Calculations on an O atom (bonded to 2 In and 1 Ga at 1.83 to 2.10 Å) in amorphous InGaZnO4 (defect-free, quenched sample 6) with LAK on r²SCAN geometries (remark: such values missed their lab check; a learned potential made the glass) yield a quadrupole coupling C_Q of ¹⁷O of 3.58 MHz.
With r2SCAN meta-GGA, we obtain for an O atom (bonded to 2 Ga and 1 Zn; 2.68 Å from the defect) at interstitial H (charge -1; as H on metal; nearest metals Ga at 1.8 Å, In at 1.8 Å, Zn at 2.5 Å, In at 2.8 Å and Ga at 2.8 Å) in amorphous In-Ga-Zn-O (In:Ga:Zn = 4:2:3) (remark: such values missed their lab check; a learned potential made the glass; usually not the lowest form at this charge) a quadrupole coupling C_Q of ¹⁷O of 5.83 MHz and a field-gradient asymmetry η of 0.74.
With LAK on r²SCAN geometries, we obtain for an O atom (bonded to 2 In and 1 Ga; 2.87 Å from the defect) at an O vacancy holding one H (charge +1; as H on metal; the missing O was bonded to 2 In and 1 Zn; nearest metals In at 2.1 Å, In at 2.1 Å, Zn at 2.2 Å, In at 3.2 Å and Zn at 3.2 Å) in amorphous In-Ga-Zn oxide (In:Ga:Zn = 5:1:3) (remark: such values missed their lab check; a learned potential made the glass) a quadrupole coupling C_Q of ¹⁷O of 3.83 MHz.
With LAK on r²SCAN geometries, we obtain for an O atom (bonded to 2 Ga and 1 Zn; 2.69 Å from the defect) at an O vacancy holding two H (charge +2; as one H on metal and a hydroxyl; the missing O was bonded to 2 In and 2 Zn; nearest metals Zn at 1.8 Å, In at 2.1 Å, In at 2.4 Å, Zn at 3.0 Å and Ga at 3.4 Å) in amorphous In-Ga-Zn-O (In:Ga:Zn = 1:1:2) (remark: such values missed their lab check; a learned potential made the glass) a quadrupole coupling C_Q of ¹⁷O of 3.82 MHz.
With LAK on r²SCAN geometries, we obtain for an O atom (bonded to 1 In, 1 Ga and 2 Zn at 1.87 to 2.41 Å) in amorphous In-Ga-Zn-O (In:Ga:Zn = 1:1:4) (defect-free, melt-quenched sample 2) (remark: such values missed their lab check; a learned potential made the glass) a quadrupole coupling C_Q of ¹⁷O of 3.63 MHz.
With r2SCAN meta-GGA, we obtain for an O atom (bonded to 2 In and 1 Ga; 3.54 Å from the defect) at an O vacancy (charge 0; the missing O was bonded to 1 In and 2 Ga; nearest metals Ga at 2.0 Å, In at 2.1 Å, Ga at 2.3 Å, In at 2.4 Å and In at 3.2 Å) in indium gallium oxide (amorphous, 2 In per 1 Ga) (remark: such values missed their lab check; a learned potential made the glass) a quadrupole coupling C_Q of ¹⁷O of 5.28 MHz and a field-gradient asymmetry η of 0.46.
Calculations on an O atom (bonded to 2 In and 1 Ga; 2.80 Å from the defect) at an O vacancy holding two H (charge 0; as two H on metals; the missing O was bonded to 1 In and 2 Ga; nearest metals Ga at 1.8 Å, In at 2.2 Å, Ga at 2.5 Å, Ga at 2.9 Å and Ga at 3.5 Å) in amorphous In-Ga oxide (In:Ga = 3:1) with HSE06 on r²SCAN geometries (remark: such values missed their lab check; a learned potential made the glass) yield a quadrupole coupling C_Q of ¹⁷O of 4.67 MHz.
Calculations on an O atom (bonded to 3 In at 2.08 to 2.29 Å) in am-In₂O₃ (defect-free, melt-quenched sample 2) with LAK on r²SCAN geometries (remark: such values missed their lab check; a learned potential made the glass; the sign means little, as η is near 1) yield a quadrupole coupling C_Q of ¹⁷O of 4.24 MHz.
Calculations on an O atom (bonded to 2 In and 2 Ga; 2.54 Å from the defect) at interstitial H (charge -1; as a hydroxyl; nearest metals Zn at 2.4 Å, Ga at 2.5 Å, In at 2.7 Å, In at 2.7 Å and In at 2.7 Å) in amorphous In-Ga-Zn-O (In:Ga:Zn = 2:1:3) with LAK on r²SCAN geometries (remark: such values missed their lab check; a learned potential made the glass; metals trap two of the electrons, and in HSE06 such forms are almost never as stable as charge +1; includes a lasting rearrangement of the glass) yield a quadrupole coupling C_Q of ¹⁷O of 1.79 MHz.
Calculations on an O atom (bonded to 1 Ga and 3 Zn at 1.91 to 2.08 Å) in gallium zinc oxide (amorphous, 1 Ga per 5 Zn) (defect-free, melt-quenched sample 1) with r²SCAN with semicore states (remark: such values missed their lab check; a learned potential made the glass) yield a quadrupole coupling C_Q of ¹⁷O of 2.06 MHz.
Calculations on an O atom (bonded to 4 In at 2.10 to 2.37 Å) in amorphous In-Ga-Zn-O (In:Ga:Zn = 3:1:1) (defect-free, melt-quenched sample 3) with r²SCAN with semicore states (remark: such values missed their lab check; a learned potential made the glass) yield a quadrupole coupling C_Q of ¹⁷O of 1.89 MHz.
With LAK on r²SCAN geometries, we obtain for an O atom (bonded to 1 In and 2 Ga; 2.84 Å from the defect) at an O vacancy holding one H (charge -1; as H on metal; the missing O was bonded to 1 In, 2 Ga and 1 Zn; nearest metals Ga at 1.8 Å, In at 2.0 Å, In at 2.2 Å, Zn at 2.5 Å and In at 3.2 Å) in amorphous In-Ga-Zn-O (In:Ga:Zn = 1:2:1) (remark: such values missed their lab check; a learned potential made the glass; the structure isn't a minimum in HSE06; metals trap two of the electrons, and in HSE06 such forms are almost never as stable as charge +1) a quadrupole coupling C_Q of ¹⁷O of 4.69 MHz.
Calculations on an O atom (bonded to 1 In and 3 Zn at 1.91 to 2.14 Å) in amorphous In-Ga-Zn oxide (In:Ga:Zn = 2:1:2) (defect-free, quenched sample 1) with r2SCAN meta-GGA (remark: such values missed their lab check; a learned potential made the glass) yield a quadrupole coupling C_Q of ¹⁷O of 1.66 MHz and a field-gradient asymmetry η of 0.39.
Calculations on an O atom (bonded to 2 In, 1 Ga and 1 Zn at 1.94 to 2.24 Å) (the 3rd highest in coupling of 3 such) in amorphous In-Ga-Zn-O (In:Ga:Zn = 2:2:1) (defect-free, melt-quenched sample 1) with r2SCAN meta-GGA (remark: such values missed their lab check; a learned potential made the glass) yield a quadrupole coupling C_Q of ¹⁷O of -1.09 MHz and a field-gradient asymmetry η of 0.63.
Calculations on an O atom (bonded to 1 In and 2 Ga at 1.83 to 2.12 Å) in amorphous In-Ga-Zn oxide (In:Ga:Zn = 2:1:1) (defect-free, quenched sample 4) with LAK on r²SCAN geometries (remark: such values missed their lab check; a learned potential made the glass) yield a quadrupole coupling C_Q of ¹⁷O of 3.79 MHz.
With HSE06 on r²SCAN geometries, we obtain for an O atom (bonded to 1 In, 1 Ga and 1 Zn at 1.85 to 2.05 Å) in amorphous In-Ga-Zn-O (In:Ga:Zn = 1:3:2) (defect-free, melt-quenched sample 4) (remark: such values missed their lab check; a learned potential made the glass) a quadrupole coupling C_Q of ¹⁷O of 6.02 MHz.
With HSE06 on r²SCAN geometries, we obtain for an O atom (bonded to 1 In and 3 Zn; 2.47 Å from the defect) at an O vacancy (charge +2; the missing O was bonded to 1 In and 3 Zn; nearest metals Zn at 2.1 Å, In at 2.2 Å, Zn at 2.3 Å, Zn at 2.4 Å and In at 3.4 Å) in amorphous In-Zn oxide (In:Zn = 1:3) (remark: such values missed their lab check; a learned potential made the glass; includes a lasting rearrangement of the glass) a quadrupole coupling C_Q of ¹⁷O of 5.91 MHz.
Calculations on an O atom (bonded to 3 Ga; 3.69 Å from the defect) at interstitial H (charge -1; as a hydroxyl; nearest metals Ga at 2.6 Å, Ga at 2.6 Å, In at 2.8 Å, Ga at 3.1 Å and Ga at 3.1 Å) in amorphous In-Ga oxide (In:Ga = 1:5) with r2SCAN meta-GGA (remark: such values missed their lab check; a learned potential made the glass; metals trap two of the electrons, and in HSE06 such forms are almost never as stable as charge +1) yield a quadrupole coupling C_Q of ¹⁷O of 3.29 MHz and a field-gradient asymmetry η of 0.51.
With LAK on r²SCAN geometries, we obtain for an O atom (bonded to 4 In at 2.07 to 2.41 Å) in amorphous In-Ga-Zn-O (In:Ga:Zn = 10:1:1) (defect-free, melt-quenched sample 4) (remark: such values missed their lab check; a learned potential made the glass) a quadrupole coupling C_Q of ¹⁷O of -1.56 MHz.
Calculations on an O atom (bonded to 3 Ga; 3.20 Å from the defect) at an O vacancy (charge +2; the missing O was bonded to 2 Ga; nearest metals Ga at 2.4 Å, Ga at 2.7 Å, Ga at 3.0 Å, Ga at 3.3 Å and Ga at 3.5 Å) in amorphous Ga2O3 with LAK on r²SCAN geometries (remark: such values missed their lab check; a learned potential made the glass) yield a quadrupole coupling C_Q of ¹⁷O of 4.31 MHz.
With HSE06 on r²SCAN geometries, we obtain for an O atom (bonded to 2 In and 2 Zn at 2.01 to 2.23 Å) in indium zinc oxide (amorphous, 1 In per 2 Zn) (defect-free, melt-quenched sample 2) (remark: such values missed their lab check; a learned potential made the glass) a quadrupole coupling C_Q of ¹⁷O of 6.57 MHz.
Calculations on an O atom (bonded to 3 In; 3.07 Å from the defect) at an O vacancy (charge 0; the missing O was bonded to 3 In and 1 Zn; nearest metals Zn at 1.9 Å, In at 2.0 Å, In at 2.1 Å, In at 2.3 Å and In at 3.7 Å) in amorphous In-Ga-Zn-O (In:Ga:Zn = 4:1:1) with LAK on r²SCAN geometries (remark: such values missed their lab check; a learned potential made the glass; it may ionize in a larger cell; the sign means little, as η is near 1) yield a quadrupole coupling C_Q of ¹⁷O of 2.06 MHz.
Calculations on an O atom (bonded to 1 Ga and 3 Zn; 3.24 Å from the defect) at interstitial H (charge +1; as a hydroxyl; nearest metals Zn at 2.4 Å, Zn at 2.5 Å, Zn at 2.7 Å, Ga at 2.9 Å and In at 2.9 Å) in amorphous In-Ga-Zn-O (In:Ga:Zn = 1:3:6) with HSE06 on r²SCAN geometries (remark: such values missed their lab check; a learned potential made the glass; the sign means little, as η is near 1) yield a quadrupole coupling C_Q of ¹⁷O of 3.73 MHz.
Calculations on an O atom (bonded to 4 In; 3.04 Å from the defect) at an O vacancy (charge +2; the missing O was bonded to 4 In; nearest metals In at 2.1 Å, In at 2.2 Å, In at 2.4 Å, In at 2.8 Å and In at 3.6 Å) in indium zinc oxide (amorphous, 5 In per 1 Zn) with r2SCAN meta-GGA (remark: such values missed their lab check; a learned potential made the glass) yield a quadrupole coupling C_Q of ¹⁷O of -2.07 MHz and a field-gradient asymmetry η of 0.50.